## tetragonal CaPbCl4 (space group P4/mmm)
SevenNet-0 (machine-learned potential) results
lowest optical phonon at the zone centre (negative if imaginary): 21.30 cm⁻¹

## rhombohedral Li3AuSe2 (space group R-3c)
ωB97X results
calculated band gap: 7.57 eV

## tetragonal Hf5Cd (space group P4/mmm), [100] axis strained uniaxially by +1%
DFT (PBEsol) results
lowest optical phonon at the zone centre (negative if imaginary): 52.52 cm⁻¹

## rhombohedral LuCoF6 (space group R-3)
DFT (r2SCAN) results
formation energy: -3.20 eV/atom

## monoclinic Mo3S3Se2Te (space group Cm), +0.75% equibiaxial strain in (001)
mTASK results
calculated smallest direct gap: 1.608 eV

## tetragonal Li2PbGeS4 (space group I-42m), [001] axis strained uniaxially by +1.2%
HLE16 results
mean electronic relative permittivity: 5.568
long-wavelength refractive index (mean over directions): 2.360
birefringence (extraordinary less ordinary index): -0.009

## orthorhombic LiGaSeS (space group I2_12_12_1)
WC results
mean electron effective mass: 0.27 m_e

## tetragonal NaPbTeF (space group P4/nmm), under an applied pressure of 6 GPa
DFT (PBEsol) results
calculated band gap: 1.12 eV

## rhombohedral Ga4TeSeS2 (space group R3m)
r2SCAN+D4 results
remark: doubtful: it includes the strain energy of another functional's geometry
formation energy: -0.63 eV/atom

## monoclinic Nb10GaGe (space group C2/m)
DFT (r2SCAN) results
formation energy: -0.17 eV/atom

## Y6Mg2AlIn3 (space group I4mm)
PET-MAD-S 1.6 (machine-learned potential) results
shear modulus (Hill average): 24.57 GPa
Young's modulus (Hill average): 63.90 GPa
elastic constant C11: 102.5 GPa
elastic constant C12: 11.79 GPa
elastic constant C13: 45.86 GPa
elastic constant C33: 67.96 GPa

## orthorhombic SrMg3S4 (space group Cmmm)
hybrid DFT (HSE06) results
calculated smallest direct gap: 3.441 eV

## Pt5Pd (space group P2/m)
PET-OMat-S (machine-learned potential) results
volume: 15.5 Å³/atom

## Ba2AuO2Cl (space group R-3m)
DFT (r2SCAN) results
remark: doubtful
hole mass (harmonic mean over directions): 4.508 m_e

## tetragonal CoNi2 (space group I4/mmm), -0.5% equibiaxial strain in (001)
DFT (PBEsol) results
remark: without LO-TO splitting
highest zone-center phonon frequency: 291 cm-1

## Bi2CrAlO6 (space group R3), on the lattice of Bi2CrGaO6
AM05 results
net magnetic moment: 0.30 μB/atom

## orthorhombic Cd2AlNO2 (space group Cmc2_1)
PBEsol+D3(BJ) results
formation energy: -1.24 eV/atom

## cubic NbRh3 (space group Pm-3m), -1% equibiaxial strain in (111)
hybrid DFT (HSE06) results
density of states within about 0.2 eV of the Fermi level: 0.353 states/eV per atom
mean Fermi velocity: 7.027 10⁵ m/s
energy relative to the unstrained cell: 5.921 meV/atom
mean in-plane stress, positive in tension: -6.772 GPa

## tetragonal PbGeTe4 (space group I422)
sX-LDA results
density of states within about 0.4 eV of the Fermi level: 0.156 states/eV per atom

## Si7C (space group Pmm2), -1.6% uniaxial strain along [100]
hybrid DFT (HSE06) results
volume: 17.0 Å³/atom

## monoclinic LiAg2Ga3O6 (space group C2/m)
r2SCAN+D4 results
static dielectric constant: 11.1

## SrMgGaGe2 (space group I-4m2)
PET-MAD-S 1.6 (machine-learned potential) results
elastic constant C44: 15.43 GPa
Poisson's ratio (Hill average): 0.302
longitudinal speed of sound in a polycrystal: 4.090 km/s
transverse speed of sound in a polycrystal: 2.177 km/s
elastic Debye temperature: 256.9 K

## triclinic Rb2As2Cl3F5 (space group P1)
PET-MAD-S 1.6 (machine-learned potential) results
formation energy: -2.11 eV/atom

## monoclinic In3Ga3Sb5P (space group Cm)
PET-OMat-S+D3(BJ) (machine-learned potential) results
volume: 30.2 Å³/atom